{"compound": "aqueous conversion of [CoCl5(H2O)]²⁻ (octahedral, singlet) to [CoCl5]²⁻ (trigonal bipyramidal, quintet)", "system": "H₂O(l) used to balance the equation", "method": "r2SCAN-D4/SMD//B3LYP-D4 with no outer waters", "remark": "not checked against measurements; a closed shell was kept, though an open one is lower; a species may have a lower form", "standard Gibbs energy change at 25 °C [kJ/mol]": -25.8}
{"compound": "aqueous conversion of [MoO2(C4H4O5)(H2O)2] (distorted octahedral, singlet, ligand bound by 1 alcohol O and 1 carboxyl O, protonated at carboxyl O) to [MoO2(C4H5O5)(OH)(H2O)] (octahedral, singlet, ligand bound by 1 alcohol OH and 1 carboxyl O, protonated at carboxyl O and coordinated alcohol O)", "system": "balanced by liquid water; ligand, in any protonation state: L-malate", "method": "PBE0-D3(BJ)/SMD//B3LYP-D4 with no outer waters", "remark": "not checked against measurements", "standard Gibbs energy change at 25 °C [kJ/mol]": -3.7}
{"compound": "the aqueous conversion of [SnF3(OH)2(H2O)]⁻ (octahedral, singlet) to [SnF3(OH)2]⁻ (trigonal bipyramidal, singlet)", "system": "balanced by liquid water", "method": "PBE0-D3(BJ)/SMD//B3LYP-D4 with no outer waters", "remark": "not checked against measurements", "standard Gibbs energy change at 25 °C [kJ/mol]": 8.1}
{"compound": "aqueous conversion of [Hg(C2H3O2)(H2O)3]⁺ (roughly trigonal bipyramidal, singlet, ligand bound by 2 carboxyl O) to [Hg(C2H3O2)(H2O)5]⁺ (octahedral, singlet, ligand bound by 1 carboxyl O)", "system": "balanced by liquid water; ligand, in any protonation state: acetate", "method": "r2SCAN-D4/SMD//B3LYP-D4 with no outer waters", "remark": "not checked against measurements", "standard Gibbs energy change at 25 °C [kJ/mol]": 4.3}
{"compound": "aqueous conversion of C2H7O7P2⁻ (singlet, closed by a hydrogen bond from an acidic OH to another of its oxygens, protonated at alcohol O and phosphoryl O ×3) to C2H7O7P2⁻ (singlet, protonated at alcohol O and phosphoryl O ×3)", "system": "ligand, in any protonation state: 1-hydroxyethane-1,1-diphosphonate", "method": "LC-ωPBE-D3(BJ)/SMD//B3LYP-D4 with no outer waters", "remark": "not checked against measurements", "standard Gibbs energy change at 25 °C [kJ/mol]": 23.0}
{"compound": "the aqueous conversion of [Fe(NO3)(OH)(H2O)4]⁺ (octahedral, sextet, ligand bound by 1 O) to [Fe(NO3)(OH)(H2O)4]⁺ (pentagonal bipyramidal, sextet, ligand bound by 2 O)", "system": "ligand, in any protonation state: nitrate", "method": "r2SCAN-D4/SMD//B3LYP-D4 with no outer waters", "remark": "not checked against measurements; a structure keeps a stray imaginary mode", "standard Gibbs energy change at 25 °C [kJ/mol]": -5.7}
{"compound": "aqueous conversion of [VOCl2(OH)(H2O)]⁻ (trigonal bipyramidal, doublet) to [VOCl2(OH)(H2O)2]⁻ (octahedral, doublet)", "system": "H₂O(l) used to balance the equation", "method": "ωB97M-V/SMD//B3LYP-D4 with 12 explicit outer waters and a learned potential's vibrations", "remark": "not checked against measurements; unsure by about 10 kJ/mol", "standard Gibbs energy change at 25 °C [kJ/mol]": 5.0}
{"compound": "aqueous conversion of [NbO(H3SiO4)(OH)2(H2O)2] (distorted octahedral, singlet, ligand bound by 1 O, protonated at O ×3) to [NbO(H3SiO4)(OH)2(H2O)] (trigonal bipyramidal, singlet, ligand bound by 1 O, protonated at O ×3)", "system": "balanced by liquid water; ligand, in any protonation state: silicate", "method": "PBE0-D3(BJ)/SMD//B3LYP-D4 with no outer waters", "remark": "not checked against measurements", "standard Gibbs energy change at 25 °C [kJ/mol]": 1.1}
{"compound": "the aqueous conversion of [Si(C9H6NO)(OH)3] (trigonal bipyramidal, singlet, ligand bound by 1 phenolic O and 1 ring N) to [Si(C9H6NO)(OH)3] (tetrahedral, singlet, ligand bound by 1 phenolic O)", "system": "ligand, in any protonation state: 8-hydroxyquinolinate", "method": "ωB97M-V/SMD//B3LYP-D4 with no outer waters", "remark": "not checked against measurements", "standard Gibbs energy change at 25 °C [kJ/mol]": -0.8}
{"compound": "aqueous conversion of [Ge(H2PO4)(OH)3(H2O)] (trigonal bipyramidal, singlet, ligand bound by 1 phosphoryl O, protonated at phosphoryl O ×2) to [Ge(H2PO4)(OH)3] (tetrahedral, singlet, ligand bound by 1 phosphoryl O, protonated at phosphoryl O ×2)", "system": "balanced by liquid water; ligand, in any protonation state: phosphate", "method": "PBE0-D3(BJ)/SMD//B3LYP-D4 with no outer waters", "remark": "not checked against measurements", "standard Gibbs energy change at 25 °C [kJ/mol]": -5.3}
{"compound": "aqueous conversion of [MoO2(C6H4NO2)(OH)(H2O)] (distorted octahedral, singlet, ligand bound by 1 carboxyl O and 1 ring N) to [MoO2(C6H4NO2)(OH)] (trigonal bipyramidal, singlet, ligand bound by 1 carboxyl O and 1 ring N)", "system": "balanced by liquid water; ligand, in any protonation state: picolinate", "method": "LC-ωPBE-D3(BJ)/SMD//B3LYP-D4 with no outer waters", "remark": "not checked against measurements", "standard Gibbs energy change at 25 °C [kJ/mol]": 9.3}
{"compound": "aqueous conversion of [In(NH2OH)3(H2O)3]³⁺ (octahedral, singlet, ligand bound by 3 O on N, protonated at amine N ×3) to [In(NH2OH)3(H2O)4]³⁺ (pentagonal bipyramidal, singlet, ligand bound by 3 O on N, protonated at amine N ×3)", "system": "balanced by liquid water; ligand, in any protonation state: hydroxylamine", "method": "LC-ωPBE-D3(BJ)/SMD//B3LYP-D4 with no outer waters", "remark": "not checked against measurements", "standard Gibbs energy change at 25 °C [kJ/mol]": 23.8}